[r²SCAN+D4] Ge2SSe in P2_1/m, monoclinic: net spin moment = 0.00 Bohr magnetons per atom